Computed values

TaCoCu4 intermetallic (F-43m) by HSE06 hybrid DFT -> computed E_gap 0.00 eV
TaRh intermetallic (P4/mmm) by SCAN -> computed E_gap 0.00 eV; vs measured: TaRh (phase not stated): band gap 0 eV (a metal, no gap)
In2GaSbAs2 (I-4m2) by HISS -> computed E_gap 0.52 eV
ZrSn2S5Se (P3m1), same cell size and shape as TiSn2S5Se by HSE06+D3(BJ) -> computed E_gap 0.80 eV
HfSnO4 (Cmmm), at 7.5 GPa by HSE06 hybrid DFT -> computed E_gap 4.43 eV
Rb2PbCd2Se4 (rubidium lead cadmium selenide) (C2/m), +3% uniaxial deformation along [010], cell otherwise fixed by HSE06 hybrid DFT -> computed E_gap 2.04 eV
TaBrCl (P3m1) by HSE06+D3(BJ) (remark: doubtful: the cells may be in different spin or electronic states, so their differences needn't come from the stated change) -> computed E_gap 0.00 eV
LaScSe2 (P4/mmm) by r2SCAN meta-GGA -> computed E_gap 0.00 eV
L12 Pt3Ni by HSEsol -> computed E_gap 0.00 eV
ordered AlP0.4As0.6 (I-4m2), at 3 GPa by DFT-LDA -> computed E_gap 1.30 eV
HfZrTiS6 (hafnium zirconium titanium sulfide) (R3) by r2SCAN+rVV10 -> computed E_gap 0.80 eV
VMnAl2 intermetallic (F-43m), -3% uniaxial deformation along [110], cell otherwise fixed by r2SCAN meta-GGA -> computed E_gap 0.30 eV
fct CoPt by HSEsol (remark: doubtful: the cell isn't fully relaxed) -> computed E_gap 0.00 eV; vs measured: CoPt (phase not stated): band gap 0 eV (metallic, no gap)
Rb2CaZnF6 (Fm-3m) by rev-vdW-DF2 -> computed E_gap 5.47 eV
rutile tin dioxide (P4_2/mnm), +3% [001]/[110] shear strain by MS2 -> computed E_gap 1.38 eV; vs measured: unstrained SnO2 (P42/mnm): band gap 3.6 eV (bulk)
PbMg2H6 (lead magnesium hydride) (P4/mmm) by HSE06 hybrid DFT -> computed E_gap 2.08 eV
NbSi5C4Ge2 (P3m1) by HSEsol -> computed E_gap 0.00 eV
CsKSbF6 (P3m1), same cell size and shape as CsKBiF6 by MS-PBEl -> computed E_gap 0.00 eV
Bi4S3O4 (Amm2) by r2SCAN meta-GGA -> computed E_gap 1.57 eV
ordered BaPdSi1.5Ge1.5 (C2) by HSE06 hybrid DFT -> computed E_gap 0.00 eV
Cu2ZnGeTe2Se2 (P1) by HSE06 hybrid DFT -> computed E_gap 0.99 eV
LiThNTe (R-3m) by optB88-vdW -> computed E_gap 1.06 eV
wolframite-type indium tantalate, +1% isotropic strain within the (001) plane by HSE06 hybrid DFT -> computed E_gap 5.27 eV
CdSbP (I2_12_12_1), same cell size and shape as CdAsP by vdW-DF3-opt1 (remark: doubtful: the gap is so narrow that the bands may be crossed or inverted) -> computed E_gap 0.05 eV